Calculated properties

RPBE//rev-vdW-DF2 gives the reaction Ta(N(CH3)2)2* → Ta(N(CH3)2)* + N(CH3)2* on Al-terminated Al3Ta(110) a forward activation barrier from the adsorbed reactant of 0.81 eV.
optB88-vdW//rev-vdW-DF2 predicts that the reaction BHCl* → BH* + Cl* on Ru(0001) (remark: the same calculation in rev-vdW-DF2 missed its lab check) has a forward activation barrier from the adsorbed reactant of 0.37 eV.